DFT results

- YScS$_3$ (space group Pnma): r2SCAN ΔE$_f$ -2.30 eV/atom
- SnBrF (space group Cmcm): optB86b-vdW ΔE$_f$ -1.56 eV/atom
- CeThN2Te (space group P4/nmm): r2SCAN ΔE$_f$ -1.93 eV/atom
- RaPd$_2$P (space group P4/nmm): r2SCAN+rVV10 ΔE$_f$ -0.81 eV/atom
- NaN$_3$ (space group P6$_3$/mmc): r2SCAN+rVV10 ΔE$_f$ -0.19 eV/atom [observed: NaN3 (R-3m): formation enthalpy = 21.7 kJ/mol, or 0.0562 eV/atom (298.15 K)]
- BeSbHBO$_4$(OH) (space group P1): r2SCAN+rVV10 ΔE$_f$ -1.88 eV/atom
- Ra$_2$MgPdH$_6$ (space group Fm$\bar{3}$m): r2SCAN ΔE$_f$ -0.40 eV/atom
- Li$_2$TlAs (space group R3m): r2SCAN ΔE$_f$ -0.48 eV/atom
- Li$_3$CoAl$_2$ (space group P$\bar{3}$m1): PBE ΔE$_f$ -0.21 eV/atom
- PdAg$_5$HgIn (space group P4/mmm): r2SCAN ΔE$_f$ -0.11 eV/atom
- D019 Fe$_3$Ge (space group P6$_3$/mmc): r2SCAN ΔE$_f$ -0.04 eV/atom
- CaPbBr$_4$ (space group P2$_1$2$_1$2): optB86b-vdW ΔE$_f$ -1.49 eV/atom
- TlBi (space group P4/mmm): r2SCAN+rVV10 ΔE$_f$ 0.01 eV/atom
- CsNa2As (space group Fm-3m): r2SCAN+rVV10 ΔE$_f$ -0.43 eV/atom
- LaSeF (space group P63/mmc): r2SCAN ΔE$_f$ -3.35 eV/atom
- Li$_2$SiF$_6$ (space group P321): r2SCAN ΔE$_f$ -3.39 eV/atom [observed: formation enthalpy = -2880 kJ/mol (298.15 K)]
- AlVO$_2$F$_4$ (space group Pc): r2SCAN+rVV10 ΔE$_f$ -3.27 eV/atom
- Ba$_2$SbCl (space group R$\bar{3}$m): r2SCAN ΔE$_f$ -1.91 eV/atom
- Sc$_2$ZrO$_5$ (space group P$\bar{1}$): r2SCAN ΔE$_f$ -3.77 eV/atom
- Sc$_2$RhH$_3$ (space group Immm): PBEsol ΔE$_f$ -0.73 eV/atom
- Ca$_2$MgTl$_3$ (space group P$\bar{3}$m1): PBEsol ΔE$_f$ -0.38 eV/atom
- double perovskite La$_2$FeCrO$_6$ (space group R$\bar{3}$): r2SCAN+U ΔE$_f$ -3.01 eV/atom
- Ga$_3$B$_5$P$_6$O$_{24}$(PO$_4$)$_2$ (space group P$\bar{4}$): r2SCAN ΔE$_f$ -2.40 eV/atom
- ScRu$_2$Si$_2$ (space group Pbcm): r2SCAN ΔE$_f$ -0.86 eV/atom
- Ba$_3$GeTe (space group Pnma): r2SCAN ΔE$_f$ -1.12 eV/atom
- BaSr$_2$Ti$_2$O$_7$ (space group I4/mmm): r2SCAN ΔE$_f$ -3.37 eV/atom
- Bi$_3$OTe$_2$ (space group P$\bar{3}$m1): r2SCAN+rVV10 ΔE$_f$ -0.34 eV/atom
- LiTh$_3$AsO$_5$ (space group P4/nmm): r2SCAN ΔE$_f$ -3.46 eV/atom
- RbNaS (space group P4/nmm): r2SCAN+rVV10 ΔE$_f$ -1.30 eV/atom
- rock-salt CaTe (space group Fm-3m): r2SCAN+rVV10 ΔE$_f$ -1.93 eV/atom [observed: formation enthalpy = -272.1 kJ/mol, or -1.41 eV/atom]
- RhBe2Zn (space group Fm-3m): r2SCAN ΔE$_f$ -0.35 eV/atom
- TlLuS2 (space group P-3m1): r2SCAN+rVV10 ΔE$_f$ -1.66 eV/atom